DFT results

InSbSe$_{2}$ [C2/m] / r2SCAN / CBM effective mass 0.12 m0
Na3TaSe3Te [Cmc21] / PET-OMat-S (machine-learned potential) / formation energy from the elements -0.89 eV/atom